Calculated properties

crystal	theory	specific resistance [fΩ m²]
Σ7(123) copper bicrystal interface with oxygen incorporated interstitially at site 1	LDA (SIESTA, on a learned potential's structure, single-ζ)	0.819
Σ17(410) grain boundary in Cu with S at interstitial site 1	LDA (SIESTA, on a learned potential's structure, single-ζ, transmission mesh ang: 130)	0.695
Σ3(111) GB in pure Mo	LDA (CP2K, unrelaxed, basis: double-ζ polarised, grid ry: 600, mesh ang: 28, transmission mesh ang: 130)	0.834
(11-23) grain-boundary interface in ruthenium	r²SCAN (CP2K, on a learned potential's structure, transmission mesh ang: 130)	0.625
a Σ13(510) grain boundary in Cu with C in hole 2	LDA (SIESTA, on a learned potential's structure, single-ζ)	0.4